DFT results

formula  symmetry  system  method  remark  result
CdPbO2  P4mm  -  rev-vdW-DF2  doubtful  harmonic mean of the directional hole effective masses 0.670 m_0
orthorhombic InB2AlP4  Amm2, no. 38  uniaxial [001] strain of -1%  AM05  -  harmonic mean of the directional hole effective masses 0.263 m_0
monoclinic SnSiO4  Cc, no. 9  -  DFT (r2SCAN)  doubtful  harmonic mean of the directional hole effective masses 5.385 m_0
rhombohedral HfAl2SrO6  R32, no. 155  -  DFT (PBE)  doubtful  harmonic mean of the directional hole effective masses 1.985 m_0
Mo4SSe7  P3m1  -2% biaxial strain in the (0001) plane  GFN1-xTB (tight binding)  -  harmonic mean of the directional hole effective masses 1.609 m_0
tetragonal MgKSb  P4/nmm, no. 129  -4.5% (110) biaxial strain  DFT (LDA)  -  harmonic mean of the directional hole effective masses 0.513 m_0; mean in-plane stress σ∥ (positive = tensile) -3.422 GPa
monoclinic FeRuSe4  P2/m, no. 10  -  PBEsol+U  -  harmonic mean of the directional hole effective masses 0.458 m_0
cubic LaAlO3  Pm-3m  -  LAK  doubtful  harmonic mean of the directional hole effective masses 0.935 m_0
tetragonal ReCsO4  I4_1/amd, no. 141  -  DFT (PBEsol)  doubtful  harmonic mean of the directional hole effective masses 4.181 m_0
tetragonal K2SbNbO6  P4/mmm, no. 123  -  DFT (PBEsol)  doubtful  harmonic mean of the directional hole effective masses 1.221 m_0
tetragonal HfSiO4  P-42_1m, no. 113  at p = 2.5 GPa  r²SCAN+rVV10  -  harmonic mean of the directional hole effective masses 2.100 m_0
spinel In2ZnO4  Fd-3m, no. 227  -  DFT (PBE)  doubtful  harmonic mean of the directional hole effective masses 1.671 m_0
orthorhombic ScLaO3  -  -  DFT (PBEsol)  doubtful  harmonic mean of the directional hole effective masses 1.018 m_0
tetragonal SnSi4C5  I-4m2, no. 119  -  DFT (LDA)  doubtful  harmonic mean of the directional hole effective masses 0.547 m_0
PbFCl-type LaOCl  -  +3% (100) biaxial strain  DFT (PBE)  doubtful  harmonic mean of the directional hole effective masses 1.083 m_0
hexagonal NbLiO2  P6_3/mmc, no. 194  +3% (0001) biaxial strain  DFT (LDA)  -  harmonic mean of the directional hole effective masses 0.560 m_0; E_strain 28.09 meV per atom; mean in-plane stress σ∥ (positive = tensile) 15.52 GPa
YScInN3  P3m1  +1.5% shear strain between [11-20] and [1-100]  DFT (r2SCAN)  doubtful  harmonic mean of the directional hole effective masses 0.478 m_0
monoclinic V2NbTaO10  Pm, no. 6  ε = +2% along [010], all other strain components zero  DFT (PBE)  -  harmonic mean of the directional hole effective masses 2.534 m_0; E_strain 4.091 meV per atom; uniaxial normal stress (compression negative) 5.237 GPa
orthorhombic ZrPbO3  Amm2, no. 38  -1.6% (010) biaxial strain  DFT (r2SCAN)  -  harmonic mean of the directional hole effective masses 0.574 m_0; E_strain 5.903 meV per atom; mean in-plane stress σ∥ (positive = tensile) -3.852 GPa
rocksalt KBr  Fm-3m, no. 225  -  PBE+D3  -  harmonic mean of the directional hole effective masses 1.401 m_0
monoclinic InZn2Sc3O8  Cm, no. 8  +1.5% (010) biaxial strain  DFT (PBE)  -  harmonic mean of the directional hole effective masses 1.260 m_0; E_strain 3.410 meV per atom; mean in-plane stress σ∥ (positive = tensile) 3.036 GPa
cubic ZnBa2TeO6  Fm-3m, no. 225  -2% (001) biaxial strain  DFT (PBEsol)  doubtful  harmonic mean of the directional hole effective masses 1.096 m_0
willemite-II Si3N4  I-43d, no. 220  -  GFN1-xTB (tight binding)  doubtful  harmonic mean of the directional hole effective masses 2.251 m_0
monoclinic MnLiO2  P2/c, no. 13  applied [001]–[010] shear of +3%  DFT (PBE)  doubtful: the differences between the cells may be largely numerical noise or rounding  harmonic mean of the directional hole effective masses 0.858 m_0